Calculated properties

cluster of 4 Fe atoms on the bare RuO2(110) surface, lowest-energy 3D or upright configuration by DFT (PBEsol) (remark: the slab's magnetism may be an artefact) → min. d(Fe–Fe), intracluster 2.27 Å, shortest distance to a surface O atom 1.84 Å, net Bader charge of the cluster 1.95 e, ms of the cluster (Hirshfeld, net) 11.0 Bohr magnetons, E_adh (vs. isolated cluster at its as-adsorbed geometry, positive if bound) 9.18 eV
Fe_5/NH-TiN(111) (full NH layer on the next N sites), lowest-energy 2D structure, lying flat by r2SCAN+rVV10 (remark: its magnetic state differs between methods; an idealized termination; the flat form isn't level) → min. d(Fe–Fe), intracluster 2.45 Å, shortest distance to a surface N atom 1.93 Å, net Bader charge of the cluster 2.65 e, ms of the cluster (Hirshfeld, net) 16.8 Bohr magnetons, E_adh (vs. isolated cluster at its as-adsorbed geometry, positive if bound) 6.62 eV
iron cluster containing 3 atoms, supported on tantalum(110), lowest-energy 2D structure, lying flat by r2SCAN+rVV10 → min. d(Fe–Fe), intracluster 2.50 Å, shortest distance to a surface Ta atom 2.42 Å, net Bader charge of the cluster -0.86 e, ms of the cluster (Hirshfeld, net) 8.4 Bohr magnetons, E_adh (vs. isolated cluster at its as-adsorbed geometry, positive if bound) 9.84 eV